Compound & System & Method & Remark & Result \\
\hline
a-SiO$_{2}$ with a surface fluorine concentration of 4.1 at./nm² & etch step (*O)SiF3 + CF2(g) → SiF3-CF2-*O (CF2 inserting into the Si-O back bond; once the site has reacted with 1 HF), at a site with one Si that starts bonded to F at 1.56, F at 1.57, F at 1.57 and O at 1.61 Å, whose 1.61 Å bond breaks, 1.45 nm² cell & HSE06-D3(BJ)//r²SCAN+rVV10 with a CCSD(T) cluster correction & r2SCAN+rVV10 missed its lab check on barriers; one patch of a glass that a learned potential made; one site of one small amorphous model; the surface is metastable, as it has a lower form & reaction barrier measured from the adsorbed initial state 0.91 eV; barrier height relative to the separated reactants 0.76 eV; reverse activation energy 1.40 eV; largest energy rise from any state to a later one on the reaction profile (overall barrier) 0.91 eV \\
otherwise hydrogen-terminated Si(001) 2x1 surface & reaction AsH3(g) → AsH2* + H* (dissociative adsorption) at neighbouring atoms of two dimers in one row (bare Si and bare Si), 2.36 nm² simulation cell & r²SCAN+rVV10 & this method missed its lab check on barriers; no saddle was found; the barrier from the intact adsorbed state is unknown & reaction barrier referenced to the starting point of the path 0.00 eV \\